First-principles data

1. aqueous [Co(CH2N5)(CH3N5)(OH)(H2O)3]⁺, octahedral, singlet, ligand bound by 2 ring N, protonated at ring N; ligand, in any protonation state: 5-aminotetrazolate: B3LYP-D4/C-PCM with 12 explicit outer waters average Co–N bond distance to the ligand ring 1.907 Å, average Co–O distance to the hydroxo ligands 1.868 Å, Co–water bond distance (avg.) 1.959 Å, nHB donated to outer-shell waters 5, number of hydrogen bonds accepted from outer-sphere water molecules 5